Q: What does GGA-PBE give for Ga2AlBNP3 (space group Pm, no. 6) (remark: doubtful: it includes the strain energy of another functional's geometry)?
A: The ΔHf is -0.37 eV/atom.